Simulation summary

According to DFT-r2SCAN, LaPrO2Te (I4mm) has a conduction-band effective mass parallel to the ab plane of 2.3 mₑ and an electron effective mass along the c axis of 4.2 mₑ. At the DFT-r2SCAN level, CsCl-type NdCd shows a formation energy from the elements of -0.4 eV/atom. At the DFT-r2SCAN level, BaRhIn3 (Cmmm) shows a mean Bader basin volume V_Bader of Ba of 28.5 Å^3, a mean Bader basin volume V_Bader of Rh of 22.7 Å^3 and a mean Bader basin volume V_Bader of In of 26.3 Å^3. At the DFT-r2SCAN level, ScMg2SnC (P4/mmm) shows a DOS at E_F of 0.46 per eV per atom.